Calculated properties

RhLaAsO (P4/nmm), (100) surface plane, 4.1 Å thick film | r2SCAN | density of states within about 0.2 eV of the Fermi energy: 0.852 states/eV per atom
Ni₅Mg (Cmmm) | HSE06 | density of states within about 0.2 eV of the Fermi energy: 0.310 states/eV per atom | spin polarization around the Fermi energy: -44.62 % | maximum site-projected spin moment: 0.819 Bohr magnetons
VLaN₂ (P3₁21), (101̄0) surface plane, 11.2 Å thick film | r2SCAN | density of states within about 0.2 eV of the Fermi energy: 0.341 states/eV per atom | spin polarization around the Fermi energy: 55.44 % | maximum site-projected spin moment: 1.296 Bohr magnetons
SrAu2AgZn2 (P-3m1), (10-10) surface, 15.4 Å film | PBEsol | density of states within about 0.2 eV of the Fermi energy: 0.374 states/eV per atom
nickel selenide (NiSe) (P3̄m1), isolated sheet, number of layers: 2 | LDA | density of states within about 0.2 eV of the Fermi energy: 0.831 states/eV per atom
Au2GeSb (R-3m), (11-20) surface, 7.9 Å film | SCAN+rVV10 | density of states within about 0.2 eV of the Fermi energy: 0.501 states/eV per atom
Co₂HfP₂ (P3̄m1) | PBEsol | density of states within about 0.2 eV of the Fermi energy: 0.763 states/eV per atom | G_VRH: 85.48 GPa | Hill Young's modulus EH: 224.0 GPa | elastic stiffness coefficient c11: 301.4 GPa | elastic stiffness coefficient c12: 139.6 GPa | elastic stiffness coefficient c13: 147.4 GPa
Sr3Co2O4Cl2, (101) film, about 8 Å thick | r2SCAN | density of states within about 0.2 eV of the Fermi energy: 0.148 states/eV per atom | spin polarization around the Fermi energy: -66.42 % | maximum site-projected spin moment: 2.379 Bohr magnetons
Zn₃Pd (Pm3̄m), (111) surface plane, 8.8 Å thick film | PBEsol | density of states within about 0.2 eV of the Fermi energy: 0.459 states/eV per atom
ZrZn3 (P63/mmc), (0001) surface, 10.8 Å film | LDA | density of states within about 0.2 eV of the Fermi energy: 0.692 states/eV per atom
RhCaSi (P4/nmm), (101) surface plane, 14.0 Å thick film | LDA | density of states within about 0.2 eV of the Fermi energy: 0.594 states/eV per atom
GaNiV₄ (Cmmm), (100) surface plane, 7.8 Å thick film | HISS+SOC | density of states within about 0.2 eV of the Fermi energy: 0.563 states/eV per atom
Al₄CuRu (P4/nbm), (100) surface plane, 11.9 Å thick film | PBEsol (remark: doubtful) | density of states within about 0.2 eV of the Fermi energy: 0.406 states/eV per atom
AuCu3-type UPb3 (Pm-3m), (111) surface, 10.9 Å film | PBEsol+SOC (remark: not the ground state; doubtful) | density of states within about 0.2 eV of the Fermi energy: 1.640 states/eV per atom | maximum site-projected spin moment: 2.030 Bohr magnetons | largest absolute orbital contribution to an atom's magnetic moment: 3.388 Bohr magnetons
CuPd₃, (0001)-oriented film, ~9 Å thick, outermost Cu replaced by Mn | SOGGA (remark: doubtful) | density of states within about 0.2 eV of the Fermi energy: 1.053 states/eV per atom
Rh₂LaSi₂ (I4/mmm) | N12 | density of states within about 0.2 eV of the Fermi energy: 0.562 states/eV per atom
WTiB₂ (Pmc2₁) | PBEsol | density of states within about 0.2 eV of the Fermi energy: 0.189 states/eV per atom | G_VRH: 237.7 GPa | Hill Young's modulus EH: 562.9 GPa | Poisson's ratio νH in the Hill approximation: 0.184 | polycrystalline longitudinal sound velocity: 7.687 km s⁻¹ | shear sound speed (polycrystalline): 4.783 km s⁻¹
Ru₅Cr₈, (101̄1)-oriented film, roughly 8 angstroms thick | HISS | density of states within about 0.2 eV of the Fermi energy: 0.661 states/eV per atom
Al₅CuCo₂Ru₂ (P4/mmm) | HSE06 (remark: doubtful) | density of states within about 0.2 eV of the Fermi energy: 0.187 states/eV per atom
La₄Sr (I4/mmm), (110) surface plane, 7.8 Å thick film | PBEsol (remark: doubtful) | density of states within about 0.2 eV of the Fermi energy: 1.490 states/eV per atom
LaRh2Si2N (I4/mmm) | SOGGA | density of states within about 0.2 eV of the Fermi energy: 0.375 states/eV per atom
Tl₃Yb, (111)-oriented film, ~8 Å thick, outermost Tl replaced by Pt | PBEsol (remark: doubtful) | density of states within about 0.2 eV of the Fermi energy: 0.440 states/eV per atom
Ti2Co6B (Fm-3m), (111) surface, 4.2 Å film | PBEsol | density of states within about 0.2 eV of the Fermi energy: 1.299 states/eV per atom | spin polarization around the Fermi energy: -62.38 % | maximum site-projected spin moment: 0.897 Bohr magnetons
MoGaO4 (I41md), (110) surface, 9.2 Å film | PBEsol | density of states within about 0.2 eV of the Fermi energy: 0.289 states/eV per atom | spin polarization around the Fermi energy: 47.80 % | maximum site-projected spin moment: 0.867 Bohr magnetons